compound, system, theory, remark, "charge transition level above the Si VBM for +2 → +1, at the fixed geometry of the initial charge state [eV]", reorganisation energy released in charge state +1 after vertical charge transition from +2 [eV], "charge transition level above the Si VBM for +1 → +2, at the fixed geometry of the initial charge state [eV]", reorganisation energy released in charge state +2 after vertical charge transition from +1 [eV], ΔQ between the relaxed geometries of charge states +2 and +1 [amu^½ Å]
regular silicon-silicon bond near the interface of SiO2 with (001) silicon (structural model 2), "d = 1.9 Å into Si from interface 1, site coordinated by 2 O and 2 Si atoms", HSE06, one site in one model; one charge is only metastable; this method missed its lab check, -0.03, 0.13, -0.26, 0.10, 1.6